Computed values

Calculations on Ga substituting for Bi (site 2 of 2) in Bi3Se4 [R-3m] (1 in 12) with r2SCAN+D3(BJ) yield a ΔE_sub of -0.56 eV.
With HSE06 hybrid DFT, we obtain for an As dopant on a Sn site (As_Sn) (site 1 of 2) in SnMgRbCs [#38] (1 out of 8) (remark: doubtful: it includes the strain energy of another functional's geometry) a ΔE_sub of -0.76 eV.
With DFT (PBEsol), we obtain for an Ag dopant on a Cu site (Ag_Cu) (site 3 of 3) in Cu₆Pd [#166] (1 out of 24) a ΔE_sub of 0.22 eV.
Calculations on Mg substituting for Sc in AlB2-type ScB2 [P6/mmm] (1 in 8) with DFT (PBEsol) yield a ΔE_sub of 2.40 eV.
Calculations on a Zr dopant on a Ti site (Zr_Ti) in Co₄RhTi [#216] (1 out of 4) with DFT (PBEsol) yield a ΔE_sub of -0.22 eV.
Calculations on a Sn dopant on a Ga site (Sn_Ga) in GaZn₃Ca [#107] (1 out of 5) with r2SCAN+D3(BJ)-ATM+SOC (remark: doubtful: it includes the strain energy of another functional's geometry) yield a ΔE_sub of 0.05 eV.
Calculations on a Sb dopant on a Mo site (Sb_Mo) in Mo₃CsS₃ [#176] (1 out of 12) with PET-OMat-S+D3(BJ) (machine-learned potential) yield a ΔE_sub of 3.48 eV.
With r2SCAN meta-GGA, we obtain for Sc substituting for W in W2C [P-31m] (1 in 18) a ΔE_sub of -1.76 eV.
Calculations on Al substituting for Mg in Mg2LaPd [Cmcm] (1 in 12) with HSE06 hybrid DFT yield a ΔE_sub of -0.49 eV.
Calculations on a Se dopant on an As site (Se_As) in Al₃BP₃As [#25] (1 out of 4) with r2SCAN+D3(BJ) yield a ΔE_sub of 0.18 eV.
With HSE06 hybrid DFT, we obtain for a Li dopant on a Cu site (Li_Cu) in CuCa₂O₃ [#71] (1 out of 5) a ΔE_sub of -1.88 eV.
Calculations on a Sb dopant on a Ge site (Sb_Ge) (next to 2 Ge and 2 Sn) in SnGe [#115] (1 out of 16) with r2SCAN meta-GGA yield a ΔE_sub of 0.20 eV.
Calculations on Si substituting for Nb in NbO [Pm-3m] (1 in 12) with r2SCAN meta-GGA (remark: doubtful) yield a ΔE_sub of 2.81 eV.
Calculations on a Te dopant on a Se site (Te_Se) (site 1 of 4) in 6R-TaSe₂ (1 out of 16) with MS1 (remark: doubtful: it includes the strain energy of another functional's geometry) yield a ΔE_sub of 0.63 eV.
Calculations on an Ag dopant on a Mg site (Ag_Mg) in HgCd₂MgS₄ [#121] (1 out of 4) with r2SCAN+D3(BJ)-ATM yield a ΔE_sub of 3.94 eV.
With SevenNet-0 (machine-learned potential), we obtain for a Bi dopant on a W site (Bi_W) (site 1 of 3) in W₃VN₄ [#25] (1 out of 12) a ΔE_sub of 3.90 eV.
Calculations on a Ti dopant on a Nb site (Ti_Nb) in A15 AlNb₃ [#223] (1 out of 24) with BEEF-vdW (remark: doubtful: it includes the strain energy of another functional's geometry) yield a ΔE_sub of -0.08 eV.
With HSE06 hybrid DFT, we obtain for a H dopant on an O site (H_O) (4-fold site) in o-HfO₂ [#29] (1 out of 16) (remark: doubtful: it includes the strain energy of another functional's geometry) a ΔE_sub of 6.36 eV.
Calculations on Pt substituting for Zn in wurtzite ZnS [P63mc] (1 in 18) with MS-B86bl (remark: doubtful: it includes the strain energy of another functional's geometry) yield a ΔE_sub of 3.33 eV.
With r2SCAN meta-GGA, we obtain for a Cr dopant on a vanadium site (Cr_V) (site 2 of 2) in InV₄C₂As [#187] (1 out of 16) a ΔE_sub of 1.25 eV.
Calculations on S substituting for Se in stannite Cu2CdSnSe4 [I-42m] (1 in 16) with SevenNet-0 (machine-learned potential) yield a ΔE_sub of -0.05 eV.
Calculations on a Cu dopant on a Zn site (Cu_Zn) (site 1 of 2) in Zn₃Cd₂Se₅ [#119] (1 out of 9) with r2SCAN+SOC (remark: doubtful: it includes the strain energy of another functional's geometry) yield a ΔE_sub of 1.82 eV.
With SevenNet-0 (machine-learned potential), we obtain for a Ta dopant on a W site (Ta_W) (next to 8 W) in MoW₃ [#225] (1 out of 24) a ΔE_sub of -0.56 eV.
Calculations on a Bi dopant on a Zn site (Bi_Zn) in wurtzite ZnTe [#186] (1 out of 18) with MACE-MPA-0 (machine-learned potential) yield a ΔE_sub of 1.61 eV.
With PET-OMat-S (machine-learned potential), we obtain for a Nb dopant on a Ta site (Nb_Ta) (site 1 of 2) in AlTa₃B₈ [#191] (1 out of 12) a ΔE_sub of -0.17 eV.
Calculations on a Mg dopant on a Ca site (Mg_Ca) in CaB₄O₇ [#31] (1 out of 4) with DFT (PBEsol) yield a ΔE_sub of 2.26 eV.
Calculations on a Pb dopant on a Rh site (Pb_Rh) in RhCa₂ [#225] (1 out of 16) with r2SCAN meta-GGA yield a ΔE_sub of -1.46 eV.
With PET-OMat-S+D3(BJ) (machine-learned potential), we obtain for a Te dopant on an As site (Te_As) (site 1 of 2) in GaIn₆P₅As₂ [#8] (1 out of 6) a ΔE_sub of 0.07 eV.
With HSE06 hybrid DFT, we obtain for Sr substituting for Ba in tetragonal BaTiO3 [P4mm] (1 in 8) (remark: doubtful: it includes the strain energy of another functional's geometry) a ΔE_sub of -0.14 eV.
With DFT-LDA, we obtain for a Lu dopant on a Ti site (Lu_Ti) (14-fold site) in NiTi₂ [#227] (1 out of 16) (remark: doubtful: it includes the strain energy of another functional's geometry) a ΔE_sub of 0.29 eV.
Calculations on an O dopant on a N site (O_N) (site 1 of 8) in Al₂InScN₄ [#156] (1 out of 32) with HSE06 hybrid DFT (remark: doubtful: it includes the strain energy of another functional's geometry) yield a ΔE_sub of -1.88 eV.
Calculations on a Ga dopant on an Al site (Ga_Al) in AlMnF₅ [#63] (1 out of 6) with optPBE-vdW (remark: doubtful: it includes the strain energy of another functional's geometry) yield a ΔE_sub of 4.18 eV.